Relaxed structures from a DFT study of these cases:
- bis(tert-butylimido)bis(dimethylamido)molybdenum adsorbed on a full inhibitor layer of acetic acid (bound by AcOH + OH* → C2H3O2* + H2O; 5.4 per nm²) on amorphous Al2O3 with 7.2 OH per nm²
- the reaction [C2H3O2]* + Mo(NtBu)2(NMe2)2 → NMe2* + [C2H3O2]Mo(NtBu)2(NMe2)* (Mo(NtBu)2(NMe2)2 = bis(tert-butylimido)bis(dimethylamido)molybdenum) at a full inhibitor layer of acetic acid (bound by AcOH + OH* → C2H3O2* + H2O; 5.4 per nm²) on amorphous Al2O3 with 7.2 OH per nm²
- the reaction O-H* + Mo(NtBu)2(NMe2)2 → O-Mo(NtBu)2(NMe2)* + HNMe2 (Mo(NtBu)2(NMe2)2 = bis(tert-butylimido)bis(dimethylamido)molybdenum) at a full inhibitor layer of acetic acid (bound by AcOH + OH* → C2H3O2* + H2O; 5.4 per nm²) on amorphous Al2O3 with 7.2 OH per nm²
- bis(tert-butylimido)bis(dimethylamido)molybdenum adsorbed on a full inhibitor layer of acetic acid (bound by AcOH + OH* → C2H3O2* + H2O; 5.4 per nm²), less one molecule per cell, on amorphous Al2O3 with 7.2 OH per nm²
- the reaction [C2H3O2]* + Mo(NtBu)2(NMe2)2 → NMe2* + [C2H3O2]Mo(NtBu)2(NMe2)* (Mo(NtBu)2(NMe2)2 = bis(tert-butylimido)bis(dimethylamido)molybdenum) at a full inhibitor layer of acetic acid (bound by AcOH + OH* → C2H3O2* + H2O; 5.4 per nm²), less one molecule per cell, on amorphous Al2O3 with 7.2 OH per nm²
- the reaction O-H* + Mo(NtBu)2(NMe2)2 → O-Mo(NtBu)2(NMe2)* + HNMe2 (Mo(NtBu)2(NMe2)2 = bis(tert-butylimido)bis(dimethylamido)molybdenum) at a full inhibitor layer of acetic acid (bound by AcOH + OH* → C2H3O2* + H2O; 5.4 per nm²), less one molecule per cell, on amorphous Al2O3 with 7.2 OH per nm²

They can include metastable forms and reference structures, such as a clean host or a free molecule. Learned potentials proposed many of the starting structures, and made any amorphous part.

A slab (Al36C22H54MoN4O66), relaxed in r2SCAN+rVV10 with the first 52 atoms held:
183
Lattice="10.3634 0 0 -0.0736 10.699 0 0 0 32.5" pbc="T T F"
H 0.559 4.656 6
H 9.607 0.713 6.199
H 5.632 10.403 6.731
O 0.467 5.129 6.829
O 9.748 10.666 6.761
H 9.216 6.821 7.071
O 5.081 10.394 7.52
H 5.85 3.325 7.611
H 1.074 0.032 7.696
O 8.667 6.339 7.703
O 9.895 2.857 7.856
O 7.309 9.059 7.923
O 7.394 1.112 8.008
O 5.21 2.731 8.013
O 2.407 3.369 8.13
Al 9.449 4.684 8.081
Al 1.776 5.05 8.104
O 2.843 6.349 8.106
Al 8.641 10.293 8.097
O 1.708 0.529 8.281
Al 1.059 2.227 8.485
Al 5.694 1.061 8.626
O 7.882 4.029 8.639
O 9.609 8.793 8.656
Al 8.473 2.212 8.85
Al 5.698 9.097 8.78
Al 8.071 7.672 8.858
O 3.776 9.044 9.201
Al 3.864 3.176 9.336
O 0.419 4.942 9.326
O 9.387 0.712 9.424
Al 3.141 7.388 9.432
O 4.031 1.361 9.509
O 6.329 7.542 9.528
Al 2.936 10.63 9.5
O 5.972 10.427 9.972
Al 6.879 4.149 10.114
O 0.801 2.328 10.245
O 5.134 4.168 10.174
Al 10.305 8.272 10.16
O 1.593 7.613 10.329
O 9.011 7.104 10.36
O 7.605 2.534 10.503
O 2.728 4.054 10.619
Al 0.226 0.58 10.739
O 4.096 6.629 10.674
Al 0.954 4.024 10.781
O 1.936 10.629 10.955
O 7.274 5.504 11.122
Al 5.875 6.843 11.183
O 9.971 9.604 11.252
Al 4.009 4.947 11.604
Al 5.893 10.167 11.631
Al 8.89 5.91 11.694
O 10.041 4.509 11.932
Al 8.073 1.848 12.093
Al 1.974 7.297 12.098
O 6.386 8.499 12.122
O 9.759 1.263 12.288
O 2.429 5.656 12.543
O 4.406 10.596 12.491
O 6.844 0.669 12.558
O 5.265 5.951 12.636
O 4.539 3.604 12.746
Al 2.564 10.385 12.665
O 0.302 7.468 12.753
Al 10.034 9.122 12.921
O 2.877 8.531 13.014
O 2.333 1.43 13.202
O 7.734 3.188 13.204
O 8.574 5.892 13.449
O 0.888 10.166 13.571
Al 3.514 2.574 13.722
Al 6.067 3.436 13.72
Al 0.488 1.171 13.83
Al 9.481 4.278 13.795
Al 6.908 8.584 13.852
O 8.68 8.561 13.923
Al 5.406 0.374 13.995
O 0.23 2.881 14.332
Al 2.122 5.41 14.27
Al 5.114 6.13 14.352
O 5.102 2.032 14.478
Al 9.668 6.952 14.462
H 1.545 3.328 14.627
O 0.42 5.506 14.606
O 5.487 7.828 14.614
O 2.529 3.717 14.671
Al 3.638 8.309 14.667
O 6.665 10.135 14.732
O 6.106 4.772 14.928
O 3.434 6.432 14.861
O 4.009 10.131 14.936
O 9.382 0.907 15.209
H 3.303 10.602 15.421
O 8.718 3.941 15.521
O 0.363 8.011 15.587
O 1.842 0.962 15.724
Al 7.986 0.054 15.772
O 8.394 6.651 15.861
Al 9.687 2.531 15.955
Al 7.523 5.098 15.977
O 2.467 8.543 16.067
C 1.241 8.452 16.364
O 7.002 1.261 16.748
C 1.826 1.732 16.712
H 8.515 7.109 16.719
O 0.837 2.498 16.975
O 8.245 9.545 16.999
H 3.815 2.319 17.073
O 5.504 6.408 17.142
H 2.564 4.781 17.215
H 0.226 5.061 17.305
C 3.022 1.791 17.611
O 8.735 2.34 17.604
H 0.583 10.015 17.595
C 7.553 1.934 17.689
O 7.044 4.906 17.69
C 0.852 8.961 17.717
H 3.382 0.78 17.812
H 5.521 8.578 17.868
C 7.598 8.836 17.885
C 6.089 5.752 18.003
H 5.979 10.285 18.018
H 2.688 6.284 18.139
H -0.025 8.448 18.102
C 2.608 5.19 18.234
O 8.086 7.795 18.319
C 6.23 9.275 18.326
C 0.212 5.252 18.386
H 1.697 8.892 18.4
H 2.794 2.316 18.536
H 0.072 6.331 18.531
H 5.716 2.323 18.694
H 3.516 4.823 18.708
H 9.706 4.742 18.804
C 6.768 2.179 18.932
N 1.448 4.794 18.996
H 6.145 9.158 19.408
H 7.166 3.034 19.469
C 5.788 5.867 19.464
H 6.848 1.287 19.563
H 4.964 6.555 19.632
H 9.711 0.901 19.725
H 5.531 4.889 19.876
H 1.705 0.177 19.958
H 6.687 6.223 19.969
H 9.219 2.43 20.465
C 9.88 1.573 20.58
N 0.896 2 20.638
H 9.068 6.707 20.627
Mo 1.396 3.913 20.746
C 1.792 0.877 20.803
H 2.825 1.212 20.865
H 7.912 4.583 21.365
H 9.594 1.03 21.495
N 3.001 3.906 21.481
H 5.636 3.515 21.623
H -0.002 7.393 21.617
H 1.551 0.31 21.716
N 0.166 4.731 21.685
C 9.406 6.866 21.652
H 4.755 5.901 21.988
H 8.677 7.499 22.167
H 4.796 2.156 22.383
C 8.235 4.772 22.391
C 9.568 5.529 22.388
C 5.07 3.206 22.502
C 3.812 4.065 22.668
C 4.189 5.538 22.847
H 8.343 3.812 22.9
H 7.458 5.352 22.895
H 3.285 6.142 22.945
H 5.718 3.3 23.377
H 4.799 5.67 23.745
H 2.72 2.542 23.755
C 10.032 5.775 23.827
H 0.629 6.293 23.83
C 3.021 3.583 23.889
H 2.121 4.187 24.01
H 10.148 4.827 24.355
H 9.305 6.387 24.366
H 3.626 3.66 24.796

A slab (Al36C22H54MoN4O66), relaxed in r2SCAN+rVV10 with the first 52 atoms held:
183
Lattice="10.3634 0 0 -0.0736 10.699 0 0 0 32.5" pbc="T T F"
H 0.559 4.656 6
H 9.607 0.713 6.199
H 5.632 10.403 6.731
O 0.467 5.129 6.829
O 9.748 10.666 6.761
H 9.216 6.821 7.071
O 5.081 10.394 7.52
H 5.85 3.325 7.611
H 1.074 0.032 7.696
O 8.667 6.339 7.703
O 9.895 2.857 7.856
O 7.309 9.059 7.923
O 7.394 1.112 8.008
O 5.21 2.731 8.013
O 2.407 3.369 8.13
Al 9.449 4.684 8.081
Al 1.776 5.05 8.104
O 2.843 6.349 8.106
Al 8.641 10.293 8.097
O 1.708 0.529 8.281
Al 1.059 2.227 8.485
Al 5.694 1.061 8.626
O 7.882 4.029 8.639
O 9.609 8.793 8.656
Al 8.473 2.212 8.85
Al 5.698 9.097 8.78
Al 8.071 7.672 8.858
O 3.776 9.044 9.201
Al 3.864 3.176 9.336
O 0.419 4.942 9.326
O 9.387 0.712 9.424
Al 3.141 7.388 9.432
O 4.031 1.361 9.509
O 6.329 7.542 9.528
Al 2.936 10.63 9.5
O 5.972 10.427 9.972
Al 6.879 4.149 10.114
O 0.801 2.328 10.245
O 5.134 4.168 10.174
Al 10.305 8.272 10.16
O 1.593 7.613 10.329
O 9.011 7.104 10.36
O 7.605 2.534 10.503
O 2.728 4.054 10.619
Al 0.226 0.58 10.739
O 4.096 6.629 10.674
Al 0.954 4.024 10.781
O 1.936 10.629 10.955
O 7.274 5.504 11.122
Al 5.875 6.843 11.183
O 9.971 9.604 11.252
Al 4.009 4.947 11.604
Al 5.887 10.173 11.638
Al 8.894 5.903 11.678
O 10.042 4.505 11.928
Al 8.063 1.856 12.102
Al 1.974 7.305 12.096
O 6.371 8.495 12.131
O 9.75 1.269 12.284
O 2.434 5.665 12.544
O 4.413 10.606 12.52
O 6.847 0.665 12.571
O 5.273 5.946 12.62
O 0.301 7.473 12.739
Al 2.565 10.406 12.672
O 4.532 3.625 12.791
Al 10.047 9.13 12.923
O 2.88 8.541 13.012
O 2.334 1.44 13.224
O 7.716 3.2 13.209
O 8.568 5.896 13.42
O 0.891 10.184 13.57
Al 0.462 1.181 13.833
Al 3.517 2.573 13.765
Al 6.064 3.457 13.768
Al 9.471 4.284 13.794
Al 6.905 8.567 13.858
O 8.684 8.577 13.921
Al 5.447 0.376 14.025
O 0.212 2.889 14.334
Al 2.107 5.408 14.265
Al 5.091 6.126 14.313
Al 9.639 6.951 14.432
O 5.12 2.036 14.509
H 1.529 3.332 14.637
O 0.406 5.522 14.597
O 5.483 7.807 14.643
O 2.512 3.726 14.684
Al 3.633 8.333 14.663
O 6.7 10.109 14.748
O 3.426 6.432 14.867
O 6.082 4.816 14.986
O 4.026 10.134 14.965
O 9.391 0.902 15.208
O 8.712 3.978 15.502
O 0.354 8.007 15.519
H 3.335 10.618 15.46
O 1.899 1.048 15.814
O 8.269 6.712 15.798
Al 8.023 10.595 15.797
Al 9.655 2.543 15.971
Al 7.532 5.107 16.035
O 2.439 8.512 16.043
H 8.235 7.444 16.441
C 1.276 8.126 16.361
C 1.836 1.875 16.749
O 7.122 0.952 16.914
O 8.239 9.201 16.931
O 0.797 2.587 16.988
H 3.872 1.516 17.343
H 4.023 7.228 17.416
C 3.016 2.117 17.643
O 8.652 2.423 17.567
H 3.273 3.178 17.594
H 5.765 7.452 17.625
O 6.872 4.916 17.674
C 7.624 1.75 17.781
C 1.018 7.852 17.805
H 3.63 9.73 17.808
H 5.394 9.832 17.822
H 0.218 7.122 17.923
C 4.821 7.29 18.167
C 8.643 9.526 18.156
H 1.93 7.519 18.3
H 0.722 8.793 18.278
O 9.314 10.523 18.361
O 8.847 5.471 18.549
C 4.513 9.663 18.457
H 2.739 1.898 18.676
C 7.668 5.184 18.692
H 4.882 6.331 18.676
H 5.948 2.349 18.918
C 6.913 1.865 19.086
H 8.546 7.593 19.059
N 4.587 8.368 19.11
H 1.802 5.15 19.152
C 8.188 8.608 19.246
H 4.458 10.459 19.198
H 7.094 8.571 19.274
H 6.718 0.865 19.474
H 1.512 0.033 19.847
H 7.5 2.442 19.794
H 6.061 4.637 20.04
C 7.007 5.174 20.042
H 2.905 4.095 20.055
C 1.963 4.644 20.105
H 1.146 3.931 20.242
H 8.568 8.959 20.202
H 6.803 6.211 20.331
H 0.549 6.994 20.389
H 7.689 4.761 20.784
H 0.555 9.543 20.807
C 1.061 10.509 20.847
H 3.419 1.357 20.929
Mo 4.044 8.034 20.973
H 0.402 0.577 21.109
N 3.135 6.533 21.054
C 2.01 5.652 21.26
C 0.707 6.452 21.321
N 3.152 9.464 21.447
H 10.219 5.783 21.468
H 6.18 9.823 21.797
C 2.999 1.117 21.909
C 2.207 10.463 21.862
H 0.745 7.171 22.142
N 5.635 7.821 22.136
H 2.304 1.913 22.188
H 7.476 8.8 22.439
C 6.396 9.003 22.486
H 3.814 1.091 22.635
H 3.163 4.343 22.552
C 2.233 4.915 22.586
H 5.38 5.823 22.697
H 1.409 4.223 22.777
H 7.019 6.461 22.95
C 5.947 6.702 22.998
H 1.16 9.151 23.233
C 1.673 10.113 23.255
H 2.294 5.627 23.411
H 6.166 9.348 23.505
H 1.042 0.178 23.595
H 5.711 6.923 24.05
H 2.494 10.051 23.971

A slab (Al36C10H24O66), relaxed in r2SCAN+rVV10 with the first 52 atoms held:
136
Lattice="10.3634 0 0 -0.0736 10.699 0 0 0 27.5" pbc="T T F"
H 0.559 4.656 6
H 9.607 0.713 6.199
H 5.632 10.403 6.731
O 0.467 5.129 6.829
O 9.748 10.666 6.761
H 9.216 6.821 7.071
O 5.081 10.394 7.52
H 5.85 3.325 7.611
H 1.074 0.032 7.696
O 8.667 6.339 7.703
O 9.895 2.857 7.856
O 7.309 9.059 7.923
O 7.394 1.112 8.008
O 5.21 2.731 8.013
O 2.407 3.369 8.13
Al 9.449 4.684 8.081
Al 1.776 5.05 8.104
O 2.843 6.349 8.106
Al 8.641 10.293 8.097
O 1.708 0.529 8.281
Al 1.059 2.227 8.485
Al 5.694 1.061 8.626
O 7.882 4.029 8.639
O 9.609 8.793 8.656
Al 8.473 2.212 8.85
Al 5.698 9.097 8.78
Al 8.071 7.672 8.858
O 3.776 9.044 9.201
Al 3.864 3.176 9.336
O 0.419 4.942 9.326
O 9.387 0.712 9.424
Al 3.141 7.388 9.432
O 4.031 1.361 9.509
O 6.329 7.542 9.528
Al 2.936 10.63 9.5
O 5.972 10.427 9.972
Al 6.879 4.149 10.114
O 0.801 2.328 10.245
O 5.134 4.168 10.174
Al 10.305 8.272 10.16
O 1.593 7.613 10.329
O 9.011 7.104 10.36
O 7.605 2.534 10.503
O 2.728 4.054 10.619
Al 0.226 0.58 10.739
O 4.096 6.629 10.674
Al 0.954 4.024 10.781
O 1.936 10.629 10.955
O 7.274 5.504 11.122
Al 5.875 6.843 11.183
O 9.971 9.604 11.252
Al 4.009 4.947 11.604
Al 5.892 10.173 11.639
Al 8.893 5.905 11.675
O 10.04 4.509 11.927
Al 8.073 1.853 12.104
Al 1.974 7.305 12.102
O 6.374 8.49 12.129
O 9.76 1.27 12.287
O 2.432 5.661 12.543
O 4.415 10.593 12.526
O 6.85 0.665 12.575
O 5.271 5.946 12.617
O 0.295 7.474 12.733
Al 2.563 10.403 12.673
O 4.531 3.628 12.798
Al 10.046 9.136 12.921
O 2.875 8.534 13.035
O 2.348 1.439 13.227
O 7.723 3.204 13.208
O 8.566 5.907 13.419
O 0.894 10.187 13.56
Al 3.522 2.574 13.772
Al 6.071 3.456 13.763
Al 9.465 4.289 13.789
Al 0.477 1.182 13.862
Al 6.904 8.55 13.852
O 8.689 8.586 13.931
Al 5.444 0.368 14.029
O 0.191 2.894 14.342
Al 2.106 5.392 14.261
Al 5.079 6.12 14.307
Al 9.658 6.954 14.422
O 5.13 2.033 14.511
O 0.406 5.515 14.59
H 1.534 3.323 14.676
O 2.511 3.713 14.705
O 5.485 7.792 14.651
Al 3.633 8.326 14.692
O 6.687 10.084 14.746
O 3.419 6.421 14.868
O 6.083 4.819 14.971
O 4.02 10.13 14.98
O 9.329 0.915 15.171
O 0.454 8.007 15.449
H 3.297 10.596 15.442
O 8.692 4.009 15.505
O 1.74 0.979 15.737
O 8.319 6.727 15.807
Al 8.027 10.552 15.777
Al 9.586 2.541 15.943
Al 7.518 5.151 16.021
O 2.497 8.47 16.141
C 1.333 8.007 16.345
H 8.271 7.478 16.43
C 1.626 1.63 16.8
O 8.382 9.19 16.903
O 7.099 0.803 16.974
O 0.687 2.472 17.015
O 8.517 2.427 17.507
H 3.453 0.829 17.611
O 6.763 5.089 17.63
C 7.507 1.734 17.745
H 0.104 6.907 17.726
C 1.044 7.454 17.702
C 2.612 1.45 17.913
H 1.864 6.796 17.993
C 8.915 9.54 18.073
O 9.659 10.497 18.185
H 2.958 2.427 18.251
H 1.023 8.28 18.418
O 8.714 5.474 18.644
H 2.086 0.981 18.748
H 5.838 2.613 18.669
C 7.504 5.318 18.695
C 6.697 2.008 18.969
H 8.738 7.645 19.065
C 8.482 8.692 19.23
H 7.393 8.749 19.311
H 6.322 1.077 19.39
H 7.284 2.562 19.696
H 5.85 4.79 19.977
C 6.728 5.432 19.98
H 6.38 6.464 20.069
H 8.942 9.047 20.149
H 7.372 5.216 20.829

A slab (Al36C10H24O66), relaxed in r2SCAN+rVV10 with the first 52 atoms held:
136
Lattice="10.3634 0 0 -0.0736 10.699 0 0 0 27.5" pbc="T T F"
H 0.559 4.656 6
H 9.607 0.713 6.199
H 5.632 10.403 6.731
O 0.467 5.129 6.829
O 9.748 10.666 6.761
H 9.216 6.821 7.071
O 5.081 10.394 7.52
H 5.85 3.325 7.611
H 1.074 0.032 7.696
O 8.667 6.339 7.703
O 9.895 2.857 7.856
O 7.309 9.059 7.923
O 7.394 1.112 8.008
O 5.21 2.731 8.013
O 2.407 3.369 8.13
Al 9.449 4.684 8.081
Al 1.776 5.05 8.104
O 2.843 6.349 8.106
Al 8.641 10.293 8.097
O 1.708 0.529 8.281
Al 1.059 2.227 8.485
Al 5.694 1.061 8.626
O 7.882 4.029 8.639
O 9.609 8.793 8.656
Al 8.473 2.212 8.85
Al 5.698 9.097 8.78
Al 8.071 7.672 8.858
O 3.776 9.044 9.201
Al 3.864 3.176 9.336
O 0.419 4.942 9.326
O 9.387 0.712 9.424
Al 3.141 7.388 9.432
O 4.031 1.361 9.509
O 6.329 7.542 9.528
Al 2.936 10.63 9.5
O 5.972 10.427 9.972
Al 6.879 4.149 10.114
O 0.801 2.328 10.245
O 5.134 4.168 10.174
Al 10.305 8.272 10.16
O 1.593 7.613 10.329
O 9.011 7.104 10.36
O 7.605 2.534 10.503
O 2.728 4.054 10.619
Al 0.226 0.58 10.739
O 4.096 6.629 10.674
Al 0.954 4.024 10.781
O 1.936 10.629 10.955
O 7.274 5.504 11.122
Al 5.875 6.843 11.183
O 9.971 9.604 11.252
Al 4.009 4.947 11.604
Al 5.883 10.171 11.631
Al 8.892 5.908 11.675
O 10.035 4.521 11.908
Al 8.047 1.871 12.09
Al 2.002 7.316 12.104
O 6.399 8.51 12.123
O 9.723 1.271 12.231
O 2.437 5.662 12.548
O 4.426 10.629 12.522
O 6.862 0.657 12.56
O 5.274 5.944 12.627
O 0.325 7.476 12.743
Al 2.585 10.434 12.695
O 4.466 3.624 12.845
Al 10.07 9.128 12.923
O 2.888 8.573 13.029
O 7.709 3.217 13.188
O 2.346 1.455 13.353
O 8.593 5.909 13.428
O 0.886 10.233 13.54
Al 0.443 1.245 13.697
Al 6.055 3.486 13.734
Al 9.48 4.289 13.769
Al 6.944 8.611 13.848
O 8.722 8.569 13.948
Al 5.522 0.402 14.006
Al 3.54 2.567 13.951
O 0.154 2.899 14.212
Al 2.136 5.418 14.271
Al 5.113 6.16 14.336
Al 9.7 6.946 14.43
O 5.212 2.047 14.517
O 0.44 5.515 14.614
O 5.533 7.844 14.608
Al 3.681 8.367 14.677
O 3.434 6.504 14.84
O 6.798 10.164 14.757
O 2.727 3.851 14.897
O 6.122 4.83 14.941
O 4.125 10.146 14.947
O 9.569 0.872 15.253
O 0.506 8.034 15.428
H 2.079 3.46 15.54
O 8.749 3.978 15.529
H 3.683 10.622 15.675
Al 8.128 10.626 15.801
Al 9.799 2.582 15.881
O 8.442 6.664 15.881
Al 7.546 5.123 15.992
O 2.529 8.574 16.129
O 2.937 1.432 16.246
H 8.229 7.495 16.348
C 1.368 8.113 16.335
O 1.125 2.638 16.647
C 1.919 1.629 16.914
O 8.337 9.189 16.879
O 7.345 1.02 16.976
O 5.538 6.437 17.221
O 9.01 2.366 17.582
O 6.978 4.807 17.666
H 0.24 6.93 17.703
C 1.031 7.678 17.728
C 7.913 1.803 17.813
H 0.539 0.363 17.926
C 5.933 5.542 17.962
C 1.545 0.763 18.069
H 1.922 7.291 18.219
C 8.472 9.245 18.195
H 2.193 10.659 18.196
H 0.679 8.544 18.294
H 8.32 7.127 18.53
H 6.836 8.026 18.762
O 8.991 10.185 18.77
C 7.915 8.059 18.928
H 1.485 1.373 18.972
H 6.156 2.049 18.973
C 7.233 2.028 19.118
H 4.7 4.275 19.122
C 5.259 5.204 19.259
H 4.571 5.992 19.55
H 7.587 2.945 19.576
H 7.479 1.176 19.756
H 5.998 5.025 20.04
H 8.136 8.14 19.988

A slab (Al36C22H54MoN4O66), relaxed in r2SCAN+rVV10 with the first 52 atoms held:
183
Lattice="10.3634 0 0 -0.0736 10.699 0 0 0 32.5" pbc="T T F"
H 0.559 4.656 6
H 9.607 0.713 6.199
H 5.632 10.403 6.731
O 0.467 5.129 6.829
O 9.748 10.666 6.761
H 9.216 6.821 7.071
O 5.081 10.394 7.52
H 5.85 3.325 7.611
H 1.074 0.032 7.696
O 8.667 6.339 7.703
O 9.895 2.857 7.856
O 7.309 9.059 7.923
O 7.394 1.112 8.008
O 5.21 2.731 8.013
O 2.407 3.369 8.13
Al 9.449 4.684 8.081
Al 1.776 5.05 8.104
O 2.843 6.349 8.106
Al 8.641 10.293 8.097
O 1.708 0.529 8.281
Al 1.059 2.227 8.485
Al 5.694 1.061 8.626
O 7.882 4.029 8.639
O 9.609 8.793 8.656
Al 8.473 2.212 8.85
Al 5.698 9.097 8.78
Al 8.071 7.672 8.858
O 3.776 9.044 9.201
Al 3.864 3.176 9.336
O 0.419 4.942 9.326
O 9.387 0.712 9.424
Al 3.141 7.388 9.432
O 4.031 1.361 9.509
O 6.329 7.542 9.528
Al 2.936 10.63 9.5
O 5.972 10.427 9.972
Al 6.879 4.149 10.114
O 0.801 2.328 10.245
O 5.134 4.168 10.174
Al 10.305 8.272 10.16
O 1.593 7.613 10.329
O 9.011 7.104 10.36
O 7.605 2.534 10.503
O 2.728 4.054 10.619
Al 0.226 0.58 10.739
O 4.096 6.629 10.674
Al 0.954 4.024 10.781
O 1.936 10.629 10.955
O 7.274 5.504 11.122
Al 5.875 6.843 11.183
O 9.971 9.604 11.252
Al 4.009 4.947 11.604
Al 5.886 10.179 11.639
Al 8.882 5.889 11.671
O 10.02 4.531 11.906
Al 8.05 1.885 12.103
Al 2.078 7.319 12.077
O 6.387 8.507 12.137
O 9.719 1.265 12.226
O 2.454 5.661 12.543
O 4.432 10.632 12.54
O 6.867 0.665 12.566
O 5.292 5.93 12.627
O 0.398 7.52 12.703
Al 2.59 10.446 12.686
O 4.459 3.622 12.843
Al 10.091 9.176 12.91
O 2.932 8.568 13.023
O 7.693 3.238 13.211
O 2.317 1.479 13.279
O 8.6 5.956 13.467
O 0.914 10.243 13.54
Al 0.429 1.26 13.706
Al 6.023 3.46 13.763
Al 3.519 2.544 13.925
Al 9.365 4.287 13.867
O 8.757 8.524 13.877
Al 6.971 8.578 13.858
Al 5.553 0.372 14.034
O 0.08 2.914 14.218
Al 9.884 6.965 14.206
Al 2.163 5.37 14.259
Al 5.157 6.104 14.343
O 5.172 2.01 14.498
O 0.454 5.499 14.585
O 5.586 7.782 14.649
Al 3.725 8.339 14.667
O 3.471 6.464 14.834
O 6.848 10.138 14.759
O 2.706 3.807 14.878
O 6.066 4.756 15.029
O 4.19 10.091 14.994
O 9.561 0.85 15.176
O 0.468 7.972 15.403
H 2.054 3.426 15.541
O 8.678 3.963 15.644
H 3.615 10.587 15.614
Al 8.284 10.417 15.773
Al 9.772 2.542 15.896
O 2.493 8.54 16.041
O 2.746 1.278 16.111
C 1.439 7.856 16.199
Al 7.141 4.333 16.463
O 8.475 8.801 16.521
O 1.126 2.695 16.609
C 1.898 1.677 16.915
O 6.429 2.777 16.952
O 7.797 0.426 17.337
H 5.079 0.512 17.28
H 0.5 6.253 17.273
H 2.287 6.28 17.319
C 1.379 6.888 17.329
H 6.004 7.309 17.441
C 5.257 2.629 17.508
O 9.158 2.166 17.593
O 4.411 3.517 17.577
H 4.321 7.897 17.604
C 9.246 8.824 17.584
O 10.133 9.663 17.72
O 7.175 5.296 17.881
C 5.043 1.254 18.078
C 8.412 1.266 18.061
C 5.19 7.498 18.137
H 4.564 5.541 18.185
H 8.663 6.855 18.164
C 1.715 1.098 18.274
H 1.369 7.454 18.261
H 2.229 0.146 18.373
H 9.502 4.817 18.42
H 0.66 0.964 18.475
H 4.103 1.19 18.606
C 8.922 7.813 18.611
H 5.86 1.014 18.751
N 4.848 6.26 18.854
H 5.52 8.241 18.863
H 2.1 1.827 18.99
H 8.012 8.136 19.122
H 9.712 7.716 19.349
C 8.275 1.208 19.536
H 0.034 3.756 19.514
C 9.713 4.617 19.47
H 3.106 7.301 19.493
Mo 6.725 5.27 19.814
C 3.764 6.493 19.822
H 7.642 0.387 19.857
H 7.906 2.185 19.875
H 3.585 3.017 19.882
H 10.255 5.484 19.894
H 3.181 5.584 19.938
H 9.272 1.095 19.967
N 8.494 4.326 20.185
H 6.597 9.348 20.534
N 5.735 4.104 20.685
H 5.554 1.399 20.779
N 6.933 6.726 20.791
H 4.191 6.764 20.787
C 3.506 3.146 20.961
H 2.88 4.015 21.162
H 8.893 8.571 21.266
H 3.012 2.275 21.4
H 5.157 8.743 21.362
C 6.222 8.949 21.478
H 9.524 3.145 21.595
C 4.908 3.319 21.57
C 8.812 3.986 21.553
C 5.547 1.929 21.729
C 6.996 7.681 21.868
H 6.573 2.007 22.09
H 7.914 3.712 22.105
H 9.285 4.828 22.09
C 8.465 8.057 22.126
H 6.342 9.718 22.246
H 9.054 7.16 22.323
H 4.97 1.342 22.448
C 4.786 3.97 22.949
H 4.334 4.958 22.862
H 5.35 6.85 23.007
H 8.533 8.72 22.992
C 6.4 7.101 23.152
H 5.765 4.078 23.418
H 6.932 6.192 23.437
H 4.153 3.359 23.598
H 6.473 7.822 23.97
